Compound, Symmetry, Functional, Remark, Net magnetic moment [μB/atom]
FeRu3Sn2, P-3m1, GGA-PBE, -, 0.00
La2O2NF, "P-1, no. 2", r²SCAN, -, 0.00
CrCoB2 (chromium cobalt boride), "I-4m2, no. 119", GGA-PBE, -, 0.00
SrBeScF7 (strontium beryllium scandium fluoride), "P21/m, no. 11", r²SCAN, -, 0.00
iron orthoniobate (FeNbO4), "Pnc2, no. 30", r²SCAN+rVV10, -, 0.00
NaCl-type praseodymium mononitride, -, GGA-PBE, 4f moments left out, 0.00
intermetallic TaZn3, "Pm-3m, no. 221", r²SCAN, -, 0.00
intermetallic SmAg2Sn2, "I4/mmm, no. 139", r²SCAN, 4f moments left out, 0.00